* substrate-free ZrO2 film with a thickness of 16 cation layers, cut parallel to the (011) plane of the polar Pca21 crystal, bulk P ∥ c, clean slab, +/− faces set by P as cut: r2SCAN+rVV10 (remark: this method missed its lab check; the film left that phase as it relaxed, and what it became depends on the search) relative change in interlayer spacing from the bulk value for cation layers 1 and 2 (layer 1 at the positive face of the polarisation) -36.4 %, relative change in interlayer spacing from the bulk value for cation layers 2 and 3 (layer 1 at the positive face of the polarisation) 38.8 %, relative change in interlayer spacing from the bulk value for cation layers 3 and 4 (layer 1 at the positive face of the polarisation) -26.7 %, relative change in interlayer spacing from the bulk value for cation layers 4 and 5 (layer 1 at the positive face of the polarisation) 30.1 %, relative change in interlayer spacing from the bulk value for cation layers 5 and 6 (layer 1 at the positive face of the polarisation) -22.6 %, relative change in interlayer spacing from the bulk value for cation layers 6 and 7 (layer 1 at the positive face of the polarisation) 26.5 %
* wurtzite AlN, substitutional Mn impurity at the Al site (Mn_Al): hybrid DFT (HSE06) (remark: this method missed its lab check on levels) FWHM at room temperature of the luminescence from electron capture by a centre of charge 0 0.67 eV
* polar orthorhombic (Pca21) ZrO2 with N on 3.12% of the anion sites and compensating vacancies on 1.56% of the O sites, film orientation: (111), biaxial strain: -2%, cell: Zr32O61N2: DFT (PBEsol) (remark: not checked against measurements) average clamped static dielectric constant 25.7, clamped out-of-plane dielectric constant of the film (static) 27.1, mean optical dielectric constant 5.61, ε_11^S (static, a = long axis) 21.8, constant-strain static dielectric constant, b-axis component 26.4, static dielectric constant along the polar c axis at fixed strain 28.9
* polar Pca2₁ phase of ZrO2 with 6.25 cat.% In and 6.25 cat.% Nb, zero stress, one Zr28In2Nb2O64 special quasirandom structure (SQS): DFT-LDA average clamped static dielectric constant 25.0, ε_11^S (static, a = long axis) 21.7, constant-strain static dielectric constant, b-axis component 27.3, static dielectric constant along the polar c axis at fixed strain 26.1
* pair of neutral Si and Ru atoms in vacuum, energetically lowest electronic state obtained: scalar-relativistic r2SCAN energy difference ΔE between the second-lowest and lowest electronic configurations found at a separation of 1.6 Å 0.25 eV, energy difference ΔE between the second-lowest and lowest electronic configurations found at a separation of 1.8 Å 0.33 eV, energy difference ΔE between the second-lowest and lowest electronic configurations found at a separation of 2 Å 0.36 eV
* hydroxylated bixbyite In2O3(111), with 3.4 bridging OH per nm², reaction OH* + EtSH → SEt* + H2O (surface group's replacement), 1.78 nm² cell: HSE06-D3(BJ)//r2SCAN+rVV10 (remark: not checked against measurements) adsorption energy prior to reaction, negative for binding -0.92 eV, net reaction energy including product desorption, from separated reactants to separated products -0.91 eV, ΔE_rxn from the separated reactants to the adsorbed products, prior to desorption -1.66 eV, energy of desorption of the gaseous product 0.75 eV
* polar orthorhombic (Pca21) Hf0.5Zr0.5O2 with Ga on 6.25% of the cation sites and F on 3.12% of the anion sites, stress-free, one quasi-random Hf15Zr15Ga2O62F2 cell: r2SCAN+rVV10 effective coordination number of Ga 4.7, average bond length l_av of Ga 1.971 angstrom, effective coordination number of Hf 6.6, average bond length l_av of Hf 2.128 angstrom, effective coordination number of Zr 6.7, average bond length l_av of Zr 2.139 angstrom
* bare Mo(110) surface, reaction Mo(NMe2)4 → C8H23MoN4* + H* (by C-H scission; Mo(NMe2)4 = tetrakis(dimethylamido)molybdenum) at a full inhibitor layer of acetylacetone (enol) (bound by Hacac → C5H7O2* + ½ H2; 3.3 per nm²), 1.54 nm² surface unit cell: optB88-vdW//r2SCAN+rVV10 (remark: not checked against measurements; a product has no bond to the surface, and might desorb) energy change of reaction from isolated reactants to adsorbed products 0.09 eV
* pristine Rh(111), surface Rh atom (bonded to 9 Rh, and to N and Ta of the adsorbate; 0.3 Å above the adsorbate-free surface's top heavy atom) beside intact adsorbed Ta(NMe2)5, areal coverage of 1.01 per square nanometer: r2SCAN on r2SCAN+rVV10 geometries (remark: at best metastable, as a reacted form is lower) net Bader charge of the rhodium atom in the ground state -0.02 e, atoms-in-molecules (AIM) charge on Rh with the core vacancy present and its charge counted -0.11 e
* amorphous SiO2 with 4.1×10¹⁴ OH/cm², reaction O-H* + SiMe2(tBu)(NMe2) → O-SiMe2(tBu)* + HNMe2 (SiMe2(tBu)(NMe2) = (tert-butyl)(dimethylamino)dimethylsilane), A = 1.45 nm², P = 10 Pa: transition-state theory on r2SCAN+rVV10 (remark: this method missed its lab check on sticking probabilities; a lower path may exist; one patch of a glass that a learned potential made; the slab has a lower form) activation energy of the reaction from the adsorbed state, from the local Arrhenius slope at 250 °C 0.83 eV, lg(A/s⁻¹) for the forward reaction of the adsorbed reactant, T = 250 °C 12.0, log10(k/s⁻¹) from the adsorbed state at 250 °C 4.0, log10 of the reverse rate constant in s⁻¹ at 250 °C -2.0, log10 of the reaction probability at 250 °C -6.1
* free-standing β-Ga2O3 (100) slab (C2/m phase) with 2 cation layers, pristine surface, indexed using lattice parameters 12.2, 3.0 and 5.8 Å: r2SCAN+rVV10 (remark: this method missed its lab check) surface relaxation of the metal-layer spacing d_1,2 compared with the bulk crystal (first layer outermost, mean of both surfaces) -0.4 %
* TaSi2 (space group P6222), Ge on Ta's site: RPBE (remark: not checked against measurements) ΔE_f relative to the most stable Ge site (Ta-rich limit set by E_f = 0 for a native defect) 5.90 eV, ΔE_f relative to the most stable Ge site (Si-rich limit set by E_f = 0 for a native defect) 0.27 eV, ΔE_f relative to the most stable Ge site (midpoint chemical potentials) 3.08 eV
* 1T'-TaTe2, r²SCAN geometry, b < c < a setting: LAK (remark: without dispersion, so weakly bound layers or chains may lie too far apart) ⟨v_F⟩ 4.11 ×10⁵ m/s
* gas-phase dissociation Ga(tBu)⁺ → Ga⁺ + tBu: ωB97M-V//ωB97X-D3(BJ) (remark: not checked against measurements) dissociation energy at 0 K 1.25 eV
* gaseous AsH2Et, name: ethylarsine: PBE0-D3(BJ)//ωB97X-D3(BJ) IE_v 9.30 eV, adiabatic ionization energy 8.71 eV
* reaction Ni(CH2CHCH2)(Cp)* → Ni(CH2CHCH)(Cp)* + H* on Si-terminated NiSi2(111): rev-vdW-DF2 (remark: this method puts whole depositions too far uphill) surface reaction energy ΔE, each adsorbate in its own cell -0.43 eV
* amorphous In-Zn-O with In:Zn = 1:3, Zn atom (bonded to 4 O at 1.95 to 2.00 Å), sample 2, generated by quenching, no defect introduced: r2SCAN with semicore states (remark: such values missed their lab check; a learned potential made the glass) electric quadrupole interaction constant C_Q(⁶⁷Zn) -13.3 MHz
* NH4⁺-assisted Zr–O cleavage by aqueous HF2⁻ in the Zr(OH)3-OZr(OH)3 model of ZrO2, microsolvated by 3 additional H2O, c(preassociated etchant) = 1 mol/L, entering ligand first adds to the metal center: ωB97M-V/C-PCM//B3LYP-D4 (remark: this method missed its lab check; in ωB97M-V/SMD it lies below a neighboring minimum, so is no barrier from that side; includes the metal's uptake of water; the metal may hold too few waters; forms with a further bridge, which can be much lower, were left out) free energy of the Zr–F bond-forming transition state TS3 relative to the isolated reactants at 25 °C -128.2 kJ mol⁻¹, ΔG(TS4) vs. separated reactants (Zr–O cleavage, 25 °C) -149.9 kJ mol⁻¹
* low-density amorphous InGaZnO4 (4.75 g/cm³), O atom (bonded to 2 In and 2 Zn; 2.97 Å from the defect) at an O vacancy (charge +2; the missing O was bonded to 1 In and 3 Zn; nearest metals In at 2.0 Å, Zn at 2.0 Å, Zn at 2.3 Å, Zn at 3.1 Å and Zn at 3.2 Å): DFT (r2SCAN) (remark: such values missed their lab check; a learned potential made the glass; the sign means little, as η is near 1) ¹⁷O C_Q 2.53 MHz, η (EFG) 0.99
* Hf0.5Zr0.5O2 (Pca2₁) doped with Si at 6.25% of the cation sublattice, cell relaxed to zero stress, single Hf15Zr15Si2O64 SQS, all units switched together through Pbcm, oxygen penetrating the cation planes: r2SCAN+rVV10 (remark: not checked against measurements) polarization switching barrier 182.5 meV per formula unit, ΔE(reversed − initial), same dopant site occupancy 0.1 meV per formula unit, half the switched polarization along c 81.1 μC cm⁻²
* WAl5 (space group P6_322, hexagonal), Al vacancy (V_Al), 2-fold Wyckoff position with symmetry 3.2, lowest-energy form of this kind found: RPBE + dilute-defect thermodynamics (remark: the same calculation in r2SCAN missed its lab check on diffusion in compounds) E_f^eff (300 °C, stoichiometric) 1.49 eV, Arrhenius formation energy at 300 °C in Al-rich material (0.2 at.% excess Al) 1.70 eV, Arrhenius formation energy at 300 °C in W-rich material (0.2 at.% excess W) 1.21 eV
* (Sc, Ta) co-doped monoclinic Hf0.5Zr0.5O2 (P21/c) with 6.25% Sc and 6.25% Ta on the cation sites, zero stress, one Hf14Zr14Sc2Ta2O64 special quasirandom structure (SQS): DFT (PBEsol) (remark: not checked against measurements) mean optical dielectric constant 5.18
* gas-phase reaction AsH2(NHMe) → AsH + MeNH2: transition-state theory on PBE0-D3(BJ) (remark: not checked against measurements; the products need a change of spin) log10[k∞(200 °C)/s⁻¹] -7.0, log10[k∞(300 °C)/s⁻¹] -3.4, log10[k∞(400 °C)/s⁻¹] -0.9
* the gas-phase ligand exchange In(CH3)3 + SiCl4 → In(CH3)2Cl + SiCl3CH3: transition-state theory with Eckart tunneling on r2SCAN-D4//ωB97X-D3(BJ) (remark: not checked against measurements) base-10 logarithm of the limiting high-pressure rate constant k_∞ in cm³ molecule⁻¹ s⁻¹ at 100 °C -28.8, base-10 logarithm of the limiting high-pressure rate constant k_∞ in cm³ molecule⁻¹ s⁻¹ at 200 °C -26.0, base-10 logarithm of the limiting high-pressure rate constant k_∞ in cm³ molecule⁻¹ s⁻¹ at 300 °C -24.1, base-10 logarithm of the limiting high-pressure rate constant k_∞ in cm³ molecule⁻¹ s⁻¹ at 400 °C -22.8
* free-standing (111) slab of monoclinic (P21/c) Hf0.5Zr0.5O2 with 2 cation layers, plane-by-plane Hf/Zr ordering, uncovered surfaces: r2SCAN+rVV10 (remark: the same calculation in HSE06 missed its lab check; the k-mesh can miss a band edge) bulk-referenced ionization potential (average of the two surfaces) 7.26 eV
* V_Si near the interface of a pseudomorphic Si0.75Ge0.25 epilayer on Si(001), 7.6 Å from interface 1 on the Si0.75Ge0.25 side, at a site with 1 Ge and 3 Si nearest neighbours: HISS (remark: one site in one model; the same calculation in HSE06 missed its lab check) ε(+1/0) − E_VBM, Si0.75Ge0.25 0.12 eV, ε(0/-1) − E_VBM, Si0.75Ge0.25 0.73 eV, ε(-1/-2) − E_VBM, Si0.75Ge0.25 1.05 eV
* the gas-phase reaction AlH2Cl → AlHCl + H: RPBE//PBE0-D3(BJ) (remark: not checked against measurements) molar enthalpy of reaction at 298 K 319.7 kJ mol⁻¹
* the gas-phase oxidative addition IrCl(CO)3 + H2O → IrH(OH)Cl(CO)3: PBE0-D3(BJ)//ωB97X-D3(BJ) (remark: the same calculation in ωB97M-V missed its lab check on activation energies) enthalpy barrier at 298 K with respect to the free reactants on the singlet potential energy surface 178.7 kJ mol⁻¹
* Hf0.5Zr0.5O2, tetragonal, S.G. P42/nmc, 9.38% of cation sites occupied by Ti, zero stress, one Zr15Hf14Ti3O64 special quasirandom structure (SQS): hybrid DFT (HSE06) (remark: the same calculation in r2SCAN+rVV10 missed its lab check; the tetragonal cell is distorted, and is tetragonal only on average) average clamped static dielectric constant 52.7, smallest principal value of ε_r^S (static) 18.3, median principal value of the static relative permittivity tensor, constant strain 31.0, ε_max^S (static, largest principal value) 108.9
* vacant O site near the interface of SiO2 on 4H-SiC (0001) and (000-1), 5.2 Å into the amorphous SiO2 from interface 1, the Si face, (0001), of 4H-SiC against SiO2, total charge 0, reaction: Si-Si + H2 → Si-H + H-Si: DFT (r2SCAN) (remark: one path at one site in one model; not checked against measurements) barrier for the forward reaction 2.00 eV, back-reaction barrier, E_b,rev 3.27 eV, reaction energy (negative = exothermic) -1.27 eV
* bare, unpassivated (110) RuAl, surface Ru atom (bonded to 6 Al and 4 Ru, and to Cl of the adsorbate; 0.1 Å above the adsorbate-free surface's top heavy atom; one of 2 alike) beside intact adsorbed SiMe2Cl2, areal coverage of 1.00 per square nanometer: r2SCAN ΔSCF on r2SCAN+rVV10 geometries (remark: its lab check passed, but had no case like this; at best metastable, as a reacted form is lower) binding energy offset of the ruthenium 3d5/2 photoemission peak from the substrate's own peak 0.00 eV, initial-state contribution to the Ru 3d5/2 core-level shift relative to the substrate peak 0.11 eV, Ru 3d5/2 final-state shift vs. the substrate line -0.11 eV
* Ag at the Σ11 (113)[1-10] STGB in fcc Ir, substitutional (Ir replaced), solute loading 8.16 atoms per nm²: PBEsol + Landauer transport (remark: the same calculation in r2SCAN missed its lab check on pure metals' clean boundaries; may not be converged) added area-specific resistance vs. the undoped boundary 0.503 fΩ m², RA product 0.781 fΩ m², 1 − T̄ (T̄ = mean electron transmission probability) 61.5 %, specific Landauer conductance (per unit area) 0.7871 ×10¹⁵ S/m²